Simulation summary

MgO5Zn4 [C2/m], -1.5% biaxial strain in the (001) plane, other dimensions held by r2SCAN+D4 → electron band mass 0.26 m_0
AlInO3 [C2/m] by rSCAN → electron band mass 0.29 m_0